First-principles data

Within DFT-LDA, hafnium substituting for yttrium in orthorhombic Ni₅YB₂ (space group Immm) (1 of 4 replaced) (remark: doubtful: it includes the strain energy of another functional's geometry) is found to have a ΔE_sub of -0.03 eV.
Lutetium substituting for lanthanum in tetragonal CuIr₄La₂P₃ (space group P4̄m2) (1 of 6 replaced) was studied in MACE-MPA-0 (machine-learned potential), where its ΔE_sub equals 0.35 eV.